Computed values

HSE06 on r2SCAN+rVV10 geometries predicts that an unsupported (010) nanosheet comprising 8 cationic layers of orthorhombic Pca21-Hf₀.₅Zr₀.₅O₂ (polar axis c, Hf and Zr in alternate planes, with 2 H2O taken up on each face per 27 Å² cell) (remark: the same calculation in r2SCAN+rVV10 missed its lab check) has an E_surf (mean of both faces, relative to the crystal and free H2O at 0 K) of -0.1 J/m² and a [E(slab + n H₂O) − E(bare slab) − n E(H₂O)]/n of -1.569 eV.